DFT results

Calculations on the (V_O + Cu_Zn) complex in wurtzite zinc oxide (charge 0, spin 1/2, about Cs symmetry, nucleus: Zn with 3 O at 2.00 to 2.01 Å, 2.99 Å from the atom with the most spin) with PBEsol on HSE06 geometries (remark: this charge is never the stable one; not a gapped ground state in this method) yield a CQ(⁶⁷Zn) of 11.0 MHz and a net spin within the atom's Voronoi cell of 0.039 electrons.